First-principles data

| Formula | Space group | Theory | Result |
|---|---|---|---|
| K4PuO5 | P-1 | r²SCAN | electron DOS mass m$_{de}$ 9.1 mₑ; effective density of states in the conduction band at room temperature 6.9e+20 cm^-3; separation between the lowest conduction band and the next one of the same spin 0.03 eV; separation between the spin-up and spin-down conduction band minima 0.73 eV; hole effective mass 33 mₑ; hole DOS effective mass 11 mₑ |
| Al1 Ga1 Mg1 S4 | I$\bar{4}$ | r²SCAN | electron DOS mass m$_{de}$ 0.35 mₑ; effective density of states in the conduction band at room temperature 5.2e+18 cm^-3; energy offset of the second conduction band from the first 0.22 eV; hole effective mass 3.5 mₑ; hole DOS effective mass 11 mₑ; hole effective density of states (Nv) at room temperature 9.6e+20 cm^-3 |